First-principles data

fcc Rh symmetric tilt Σ5 (210)/[001] GB with Ge solute, one solute atom per 0.81 nm²; DFT (PBEsol) (remark: the same calculation in r2SCAN missed its lab check); solute segregation energy to the lowest-energy site from a substitutional site in bulk Rh (negative if bound): -0.87 eV
wurtzite AlN (P63mc), Ti on Al's site next to interstitial H, charge -2, spin 1, about Cs symmetry, nucleus: Al with 4 N at 1.84 to 1.93 Å, 3.04 Å from the atom with the most spin, mean of 2 alike; hybrid DFT (HSE06); ²⁷Al CQ: -6.24 MHz; asymmetry parameter of the electric-field-gradient (EFG) tensor: 0.49; net spin within the atom's Voronoi cell: 0.027 electrons; PAW-sphere p spin population of the atom: 0.004 electrons; integrated d spin density inside the atomic PAW sphere: 0.005 electrons
(101)-oriented α-cristobalite SiO2 with surface chlorine at an areal density of 4.9 × 10¹⁴ cm⁻², one impact of a neutral 25 eV Ar atom, incident along the normal, aimed at a point 0.1 Å from the highest Si atom, on a line that passes 0.79 Å from Cl 1.9 Å above the top and 0.10 Å from Si at the top, slab at 0 K; r2SCAN molecular dynamics (remark: not checked against measurements; one trajectory, not a mean); reflected Ar kinetic energy: 0.60 eV; ratio of outgoing to incoming kinetic energy for scattered argon: 2.4 %; angle between the outgoing direction of the reflected Ar and the surface normal: 18 degrees; angle through which the reflected Ar projectile is deflected from its original direction: 162 degrees
CHCHNH2 on the Al-terminated (100) surface of NiAl; rev-vdW-DF2; net Bader charge of the adsorbate: -2.13 e; work function shift on adsorption at 1 adsorbate per 1.0 nm²: -0.50 eV; highest harmonic vibrational frequency of the adsorbate: 3335 cm^-1
monoclinic HfO2 (P21/c, no. 14), pair made of a W dopant on a Hf site and a La dopant on a Hf site, charge -2, spin 3/2, about C1 symmetry, nucleus: Hf with 7 O at 2.04 to 2.23 Å, 3.35 Å from the atom with the most spin; PBEsol on HSE06 geometries (remark: hardly checked against measurements for such a metal; the isotropic part lacks core polarization); isotropic component of the ¹⁷⁷Hf hyperfine tensor: 6.27 MHz; axial part (A∥ − A_iso)/2 of the ¹⁷⁷Hf hyperfine tensor: -0.12 MHz
atomic fluorine incorporated interstitially just below the Al-terminated (110) facet of Al3Ti, the most weakly bound atom of an adsorbed layer of 5.7 F atoms/nm² (4 per cell), with the others left on the surface, most stable site up to 2.15 Å deep; rev-vdW-DF2; lowest of the three vibrational frequencies of F (host atoms fixed): 158 cm^-1; F vibrational frequency (second highest of three modes, frozen lattice): 193 cm^-1; ν_max(F) (highest of 3 modes, fixed host): 349 cm^-1
isolated Nb adatom at a close-packed step edge of Cu(100); r2SCAN+rVV10 (remark: the adatom is metastable, as it's lower once it enters or rearranges the surface; functionals disagree on its spin); distance to the nearest Cu atom at the step's foot: 2.55 Å; Bader charge at the step's foot: 0.77 e; magnitude of the Hirshfeld-partitioned spin moment at the step foot: 2.12 Bohr magnetons
hcp Ru (21-31) twin boundary, F segregant, one solute atom per 0.93 nm²; DFT (PBEsol) (remark: the same calculation in r2SCAN missed its lab check); solute segregation energy to the lowest-energy site from a substitutional site in bulk Ru (negative if bound): -2.24 eV
hexagonal La2O3, pair made of a Sr dopant on a La site and a F dopant on an O site, charge +1, spin 1/2, on the O site with 6 La at a mean 2.73 Å, about C1 symmetry; r2SCAN on HSE06 geometries (remark: a lower, rearranged state exists); total fluorine spin population: 0.00 electrons; total lanthanum spin population: -0.02 electrons; total oxygen spin population: 1.02 electrons; total strontium spin population: 0.00 electrons
isolated ZnO(0001) slab of 7 cation planes built from the P6_3mc wurtzite phase, 2×2 cell, with 2 × (OH⁻ added on the positive face and H⁺ added on the negative face), doped with 1 In for Zn and 1 N for O per 36 Å² cell, dopants in the outermost cation layer at the polarization's negative face; r2SCAN on r2SCAN+rVV10 geometries (remark: the same calculation in r2SCAN+rVV10 missed its lab check); ΔE_seg(In) relative to the middle of the film, < 0 if favorable: -1.156 eV per In
amorphous Ga-Zn-O with Ga:Zn = 1:1, Ga atom (bonded to 4 O; 3.55 Å from the defect) at interstitial H (charge -1; as H on metal; nearest metals Zn at 1.6 Å, Zn at 1.7 Å, Ga at 3.2 Å, Ga at 3.2 Å and Ga at 3.5 Å); DFT (r2SCAN) (remark: not checked against measurements; a learned potential made the glass; usually not the lowest form at this charge; includes a lasting rearrangement of the glass; without the cell's charged background, about 0.2 eV higher per unit of positive charge; with the core hole its sign may differ); initial-state Ga 1s core-level shift (CLS) from the mean Ga binding energy in the defect-free film: 0.06 eV; Ga 1s binding energy shift without final-state effects, relative to the same atom in the absence of the defect: -0.13 eV
excess Mo atom in non-crystalline Y2O3, Fermi level at mid-gap; DFT (r2SCAN) (remark: not checked against measurements; a learned potential made the glass); q of the most stable charge state: 3 e